At the HSE06 ΔSCF on r2SCAN+rVV10 geometries level, a Cl atom (in Cl5Si2; bonded to Si, and to Zn of the surface) of reacted Si2Cl6 (split into Cl5Si2 (on O and Zn) and Cl (on Ga)) on bare amorphous InGaZnO4 (coverage 0.86 per nm²) (remark: its lab check passed, but had no case like this; one small patch, and a learned potential made the glass; other products may be lower) shows a core-level Cl 2p3/2 binding energy (from the vacuum level of the adsorbate-free surface, calibrated to one measured line) of 206.43 eV. According to scalar-relativistic MP2, an isolated pair of neutral Fe and Xe atoms (lowest electronic state found, relative to the separate atoms) (remark: not checked against measurements) has an interaction energy (2 Å apart) of 3.462 eV, an interaction energy (2.2 Å apart) of 1.821 eV, an interaction energy (2.6 Å apart) of 0.863 eV, an interaction energy (2.8 Å apart) of 0.639 eV, an interaction energy (3 Å apart) of 0.389 eV and an interaction energy (3.25 Å apart) of 0.180 eV. According to ωB97M-V/SMD//B3LYP-D4, the intermediate that forms as the OH⁻ ion splits the Ga–As bond of an aqueous Ga(OH)2(H2O)-AsH2 cluster used to model GaAs (2 further explicit waters, etchant at 1 mol/L, hydrolysis; at this point: with the bond broken and no new group other than water on the metal) has a Ga-As Wiberg bond order (bond to the leaving group) of 0.05, an intrinsic atomic orbital charge on the central Ga of 1.35 e and an intrinsic atomic orbital charge on the leaving As of -0.65 e. According to scalar-relativistic CCSD(T), an isolated pair of neutral Ti and Cs atoms (lowest electronic state found, relative to the separate atoms) (remark: not checked against measurements) has an interaction energy (1.6 Å apart) of 20.11 eV, an interaction energy (1.8 Å apart) of 9.728 eV, an interaction energy (2 Å apart) of 4.671 eV, an interaction energy (2.2 Å apart) of 2.272 eV and an interaction energy (2.8 Å apart) of 0.227 eV.